Simulation summary

Calculations on a complex of the O vacancy and an Y atom occupying a Zr lattice site in HfZrO4 (HZO) in #7 (polar orthorhombic phase, Hf and Zr in alternate (001) planes, charge +2, spin 1/2, on the O site with 1 Hf and 2 Zr at a mean 2.11 Å, about C1 symmetry, nucleus: Zr with 7 O at 2.02 to 2.27 Å, 3.07 Å from the atom with the most spin) with r2SCAN on HSE06 geometries (remark: the isotropic part is numerically unsure by about 3 MHz; the isotropic part lacks core polarization; in a test radical the isotropic part was over 25% off the all-electron value) yield an isotropic ⁹¹Zr hyperfine coupling a of 3.19 MHz.
With hybrid DFT (HSE06), we obtain for a complex of a F interstitial defect and a Cl atom occupying an O lattice site in m-zirconia (charge -1, spin 1/2, on the O site with 3 Zr at a mean 2.09 Å, about C1 symmetry, nucleus: Zr with 6 O at 2.12 to 2.30 Å and 1 Cl at 2.48 Å, with the most spin) (remark: hardly checked against measurements for such a metal; much of the isotropic part may be the PAW potential's error; the isotropic part is numerically unsure by about 3 MHz; the orbital term is left out, and may be large; the isotropic part lacks core polarization) an isotropic ⁹¹Zr hyperfine coupling a of 74.6 MHz.
Calculations on C on Si's site next to Zr on Si's site in alpha-quartz SiO2 in P3221 (charge -1, spin 1/2, about C1 symmetry, nucleus: Zr with 5 O at 1.94 to 2.13 Å, part of the defect, 3.04 Å from the atom with the most spin) with r2SCAN on HSE06 geometries (remark: a lower, rearranged state exists; the isotropic part is numerically unsure by about 3 MHz; the isotropic part lacks core polarization; in a test radical the isotropic part was over 25% off the all-electron value) yield an isotropic ⁹¹Zr hyperfine coupling a of -26.1 MHz.
Calculations on a complex of the Si vacancy and a P atom occupying a Si lattice site in zircon-type ZrSiO4 (charge 0, spin 1/2, about Cs symmetry, nucleus: Zr with 8 O at 2.11 to 2.26 Å, 2.15 Å from the atom with the most spin) with hybrid DFT (HSE06) (remark: the isotropic part is numerically unsure by about 3 MHz; the isotropic part lacks core polarization) yield an isotropic ⁹¹Zr hyperfine coupling a of 4.99 MHz.
Calculations on a complex of a Zr atom occupying an Al lattice site and an O atom occupying a N lattice site in wurtzite aluminum nitride (charge -1, spin 1/2, about Cs symmetry, nucleus: Zr with 1 O at 2.11 Å and 4 N at 2.11 to 2.80 Å, part of the defect and with the most spin) with PBEsol on HSE06 geometries (remark: hardly checked against measurements for such a metal; much of the isotropic part may be the PAW potential's error; the isotropic part is numerically unsure by about 3 MHz; the orbital term is left out, and may be large; the isotropic part lacks core polarization) yield an isotropic ⁹¹Zr hyperfine coupling a of 26.7 MHz.
Calculations on Zr on C's site in C in Fd-3m (charge -1, spin 1/2, about D2d symmetry, nucleus: Zr with 12 C at 1.93 to 2.60 Å, part of the defect and with the most spin) with hybrid DFT (HSE06) (remark: hardly checked against measurements for such a metal; much of the isotropic part may be the PAW potential's error; the isotropic part is numerically unsure by about 3 MHz; the orbital term is left out, and may be large; the isotropic part lacks core polarization) yield an isotropic ⁹¹Zr hyperfine coupling a of 50.4 MHz.